Y2AlN3 (P63mc), on the lattice of In2AlN3 by SevenNet-0 (machine-learned potential) → stiffness matrix element C11 163.2 GPa, stiffness matrix element C12 131.4 GPa, stiffness matrix element C13 134.3 GPa, stiffness matrix element C33 214.7 GPa, stiffness matrix element C44 -0.09 GPa
rhombohedral Cr₃In₂ (R3̄m) by PET-OMat-S (machine-learned potential) → stiffness matrix element C11 97.96 GPa, stiffness matrix element C12 140.1 GPa, stiffness matrix element C13 72.54 GPa, stiffness matrix element C33 191.9 GPa, stiffness matrix element C44 28.34 GPa
cubic HfO₂ (Fm3̄m), in the unit cell of CeO₂ by DFT (PBE) → stiffness matrix element C11 308.5 GPa, stiffness matrix element C12 -46.53 GPa, stiffness matrix element C44 -4.91 GPa
tetragonal Cd₇Sb (P4/mmm) by MACE-MPA-0 (machine-learned potential) → stiffness matrix element C11 55.25 GPa, stiffness matrix element C12 36.38 GPa, stiffness matrix element C13 36.03 GPa, stiffness matrix element C33 56.49 GPa, stiffness matrix element C44 -4.54 GPa
hexagonal Na₆CSe (P6̄m2) by PET-MAD-S 1.6 (machine-learned potential) → stiffness matrix element C11 11.79 GPa, stiffness matrix element C12 47.92 GPa, stiffness matrix element C13 8.45 GPa, stiffness matrix element C33 40.92 GPa, stiffness matrix element C44 2.01 GPa
cubic NiAgCuAl (F4̄3m) by EAM (force field) → stiffness matrix element C11 94.14 GPa, stiffness matrix element C12 112.7 GPa, stiffness matrix element C44 54.40 GPa
BScN2 (P-4m2) by PET-OMAD-S (machine-learned potential) (remark: doubtful: the cell is unstable against strain in DFT) → stiffness matrix element C11 327.3 GPa, stiffness matrix element C12 87.50 GPa, stiffness matrix element C13 141.7 GPa, stiffness matrix element C33 408.4 GPa, stiffness matrix element C44 -250.9 GPa
tetragonal BaTi₃O₆ (P4/mmm) by MACE-MPA-0 (machine-learned potential) → stiffness matrix element C11 257.5 GPa, stiffness matrix element C12 167.2 GPa, stiffness matrix element C13 103.6 GPa, stiffness matrix element C33 283.4 GPa, stiffness matrix element C44 -10.89 GPa